Calculated properties

formula & case & functional & remark & isotropic hyperfine parameter a for ²⁷Al [MHz] & ²⁷Al dipolar hyperfine coupling b (A_∥ = a_iso + 2b) [MHz] \\
\hline
aluminium nitride & Hf_Al–S_N pair, charge 0, spin 1, about C3v symmetry, nucleus: Al with 4 N at 1.86 to 1.96 Å, 2.78 Å from the atom with the most spin, mean of 3 alike & DD-PBE0 on HSE06 geometries & the isotropic part lacks core polarization & 4.85 & 0.44 \\